Calculated properties

Crystal & Symmetry & Functional & States at the Fermi level [per eV per atom] \\
\hline
FeSn$_{4}$ & I4/mmm, #139 & DFT-r2SCAN & 0.37 \\
Ta$_{2}$NbRh & P4$_{2}$/mmc, #131 & DFT-r2SCAN & 0.44 \\